RPBE on rescaled r2SCAN geometries gives P at an interstitial site (P_i) in CoSi [P213, cubic] (most stable site, P takes a site of Si and pushes that atom out, P next to 6 Co and 2 Si, one Si atom moved from its own site to a site of Co, host Co displaced off the lattice sites, P taken from P2 gas) (remark: not checked against measurements) a dissolution energy neglecting zero-point vibrations of 4.62 eV and a solution energy E_sol with r²SCAN ZPE of 4.67 eV. DD-PBE0 on r2SCAN geometries gives an added Co atom in a-Sc2O3 (charge +1, Fermi level at mid-gap, mean over cells' lowest sites) (remark: not checked against measurements; a learned potential made the glass) an incorporation energy relative to an isolated Co atom of -2.85 eV. DFT (r2SCAN) predicts that a substitutional Bi impurity at the Pt site (Bi_Pt) in PtAl2 [Fm-3m, cubic] (remark: not checked against measurements) has a solution energy of Bi relative to bulk Bi and bulk Pt of 3.33 eV. RPBE on r2SCAN geometries predicts that a substitutional Sb impurity at the Al site (Sb_Al) in Mo3Al [Pm-3n, cubic] (rich limits set by the pure elements or spontaneous vacancies, ignoring other compounds) (remark: not checked against measurements) has a solution energy of Sb under Mo-rich conditions, relative to bulk Sb of 0.35 eV and a solution energy of Sb under Al-rich conditions, relative to bulk Sb of 1.27 eV. rev-vdW-DF2 on r2SCAN+rVV10 geometries gives one triplet O2 molecule in Hf2Si2O5N2 in the amorphous state (at one cell's lowest site, centred 2.46 Å from the nearest atom of the undisturbed glass, closest contact O to O 2.52 Å) (remark: not checked against measurements; a learned potential made the glass; the search can miss sites where the gas takes an electron or reacts) an insertion energy (from the gas phase, negative when bound) of 0.69 eV. RPBE on r2SCAN geometries predicts that an added Ge atom in a-Mo2C (relaxed from the largest voids, mean over sites) (remark: not checked against measurements; a learned potential made the glass) has a solution energy relative to bulk Ge of 1.20 eV. PBEsol on r2SCAN geometries gives a substitutional Ni impurity at the Mo site (Ni_Mo) in MoP [P-6m2, hexagonal] (remark: not checked against measurements) a solution energy of Ni relative to bulk Ni and bulk Mo of 1.58 eV. RPBE on r2SCAN geometries gives a substitutional Zr impurity at the Ta site (Zr_Ta) in Ta4N5 [I4/m, tetragonal] (rich limits set by the pure elements or spontaneous vacancies, ignoring other compounds) (remark: not checked against measurements) a solution energy of Zr under Ta-rich conditions, relative to bulk Zr of -1.20 eV and a solution energy of Zr under N-rich conditions, relative to bulk Zr of -2.97 eV. DFT (r2SCAN) gives vanadium at an interstitial site in TiSi [Pnma, orthorhombic] (remark: not checked against measurements) a solution energy of V relative to bulk V of 4.55 eV. RPBE on rescaled r2SCAN geometries gives one I atom captured by the Al monovacancy in OsAl [Pm-3m, cubic] (I next to 8 Os and 6 Al, including the vacancy's formation, I taken from I2 gas, removed Al referred to the pure element) (remark: not checked against measurements) a dissolution energy neglecting zero-point vibrations of 4.99 eV and a solution energy E_sol with r²SCAN ZPE of 5.02 eV. DFT (r2SCAN) predicts that an added In atom in a-W50Si20N30 (relaxed from the largest voids, mean over sites) (remark: not checked against measurements; a learned potential made the glass; an estimate, as the glass settled further at some sites; the glass settled further at some sites) has a solution energy relative to bulk In of 1.18 eV. DFT (r2SCAN) predicts that an extra Nb atom in amorphous TaB2 (relaxed from the largest voids, mean over sites) (remark: not checked against measurements; a learned potential made the glass) has a solution energy relative to bulk Nb of -0.26 eV. DFT (r2SCAN) predicts that one N atom captured by the W monovacancy in WC [P-6m2, hexagonal] (N next to 5 W and 1 C, host C displaced off the lattice sites, including the vacancy's formation, N taken from NH3 with release of H2, removed W referred to the pure element) (remark: not checked against measurements) has a dissolution energy neglecting zero-point vibrations of 6.85 eV and a solution energy E_sol including zero-point energy of 6.44 eV. PBEsol on r2SCAN geometries gives an added K atom in a-Ti35Al15N50 (relaxed from the largest voids, mean over sites) (remark: not checked against measurements; a learned potential made the glass) a solution energy relative to bulk K of 1.90 eV. RPBE on r2SCAN geometries predicts that an extra Sn atom in amorphous Ru80P20 (relaxed from the largest voids, mean over sites) (remark: not checked against measurements; a learned potential made the glass) has a solution energy relative to bulk Sn of 0.84 eV and an E_sol at the saddle point of the easiest hop, referenced to bulk Sn of 2.53 eV. PBEsol on r2SCAN geometries predicts that an added K atom in a-MoN (relaxed from the largest voids, mean over sites) (remark: not checked against measurements; a learned potential made the glass; the glass settled further at some sites; an estimate, as the glass settled further at some sites) has a solution energy relative to bulk K of 1.98 eV. optB86b-vdW on r2SCAN geometries gives a substitutional Rh impurity at the Nb site (Rh_Nb) in NbN [P-6m2, hexagonal] (remark: not checked against measurements) a solution energy of Rh relative to bulk Rh and bulk Nb of 3.72 eV. RPBE on rescaled r2SCAN geometries predicts that I trapped at a vacancy in Pd [Fm-3m] (I next to 12 Pd, including the vacancy's formation, I taken from I2 gas) (remark: not checked against measurements; run without spin, though r2SCAN would give the crystal moments) has a dissolution energy neglecting zero-point vibrations of 0.82 eV and a solution energy E_sol with r²SCAN ZPE of 0.83 eV. PBEsol on r2SCAN geometries gives Ta on Au's site in AuAl2 [Fm-3m] (rich limits set by the pure elements or spontaneous vacancies, ignoring other compounds) (remark: not checked against measurements) a solution energy of Ta under Au-rich conditions, relative to bulk Ta of 4.27 eV and a solution energy of Ta under Al-rich conditions, relative to bulk Ta of 2.91 eV. DFT (r2SCAN) predicts that a substitutional Mo impurity at the Al site (Mo_Al) in Ta2AlC [P63/mmc, hexagonal] (remark: not checked against measurements) has a solution energy of Mo relative to bulk Mo and bulk Al of 1.21 eV. r2SCAN+rVV10 on r2SCAN geometries gives an added Zr atom in a-Si3N4 (charge 0, mean over cells' lowest sites) (remark: not checked against measurements; a learned potential made the glass; the guest binds to a flaw of the glass in some cells) a solution energy relative to bulk Zr of -0.68 eV and an incorporation energy relative to an isolated Zr atom of -6.63 eV. PBEsol on r2SCAN geometries predicts that a substitutional Pt impurity at the Ta site (Pt_Ta) in TaN [P-62m, hexagonal] (the lowest of the inequivalent sites) (remark: not checked against measurements; may not be converged with the cell's size) has a solution energy of Pt relative to bulk Pt and bulk Ta of 4.05 eV. HSE06 on r2SCAN geometries predicts that an added Zn atom in a-Zr2Al2O7 (charge 0, mean over cells' lowest sites) (remark: not checked against measurements; a learned potential made the glass; charge or spin leaves the guest in some cells) has an incorporation energy relative to an isolated Zn atom of 1.06 eV. PBEsol on r2SCAN geometries gives a substitutional Sb impurity at the Ta site (Sb_Ta) in Ta4N3 [I4/mmm, tetragonal] (vacancy-ordered rock-salt structure, the lowest of the inequivalent sites) (remark: not checked against measurements) a solution energy of Sb relative to bulk Sb and bulk Ta of 4.72 eV.